{"compound": "Zn substituting for Rh at the Σ5 (310)[001] symmetric tilt grain boundary in CsCl-type RhAl", "system": "most stable site, one solute atom per 0.84 nm²", "method": "r2SCAN meta-GGA", "smallest Zn-Rh spacing around the Zn solute [Å]": 2.45, "smallest Zn-Al spacing around the Zn solute [Å]": 2.60, "V_Voronoi of the Zn solute [Å3]": 14.9}